When substitutional indium on the aluminum site (InAl) in aluminium arsenide is calculated with HSE, the distance from the In atom to its nearest neighbour, As (charge 0) is 2.58 Å and the displacement of the In atom from the lattice site (charge 0) is 0.04 Å.